{"compound": "Sc6BBi2", "space_group": "Fm-3m", "method": "r²SCAN", "ε′(633 nm)": 11, "ε″(633 nm)": 21}
{"compound": "CuAuZn3", "space_group": "Cmcm", "method": "r²SCAN", "ε′(633 nm)": -18, "ε″(633 nm)": 17}
{"compound": "In4IrPtY2", "space_group": "Amm2", "method": "r²SCAN", "ε′(633 nm)": 0.25, "ε″(633 nm)": 19}
{"compound": "ordered Mg0.5Zn0.5Ru", "space_group": "P4mm", "method": "r²SCAN", "ε′(633 nm)": 9.4, "ε″(633 nm)": 55}
{"compound": "CuLa2Pd3Sb4", "space_group": "P-4m2", "method": "r²SCAN", "ε′(633 nm)": 3.8, "ε″(633 nm)": 18}
{"compound": "Mg8SrZn4", "space_group": "I4/mmm", "method": "r²SCAN", "ε′(633 nm)": -25, "ε″(633 nm)": 20}
{"compound": "AuCo2Ta2", "space_group": "P4/mbm", "method": "r²SCAN", "ε′(633 nm)": 14, "ε″(633 nm)": 22}
{"compound": "As2Sb3TeY6", "space_group": "C2/m", "method": "r²SCAN+rVV10", "ε′(633 nm)": 9.7, "ε″(633 nm)": 10}
{"compound": "Ni3PtSi4Zr2", "space_group": "P-4m2", "method": "r²SCAN", "ε′(633 nm)": 11, "ε″(633 nm)": 20}
{"compound": "Al2Pd5Y2Zr", "space_group": "P4/mbm", "method": "r²SCAN", "ε′(633 nm)": -4.8, "ε″(633 nm)": 11}
{"compound": "NbNi5", "space_group": "F-43m", "method": "r²SCAN", "ε′(633 nm)": -7.5, "ε″(633 nm)": 24}
{"compound": "TaFe4Co", "space_group": "F-43m", "method": "r²SCAN", "ε′(633 nm)": 0.19, "ε″(633 nm)": 28}
{"compound": "Ca3In4Ni8", "space_group": "P6_3mc", "method": "r²SCAN", "ε′(633 nm)": -8.0, "ε″(633 nm)": 17}
{"compound": "H4Nb5", "space_group": "I4/m", "method": "r²SCAN", "ε′(633 nm)": 1.9, "ε″(633 nm)": 23}
{"compound": "Ge3NiPt2", "space_group": "C2/m", "method": "r²SCAN", "ε′(633 nm)": -6.0, "ε″(633 nm)": 15}
{"compound": "BiSi2Zr5", "space_group": "I4/mcm", "method": "r²SCAN", "ε′(633 nm)": 4.8, "ε″(633 nm)": 16}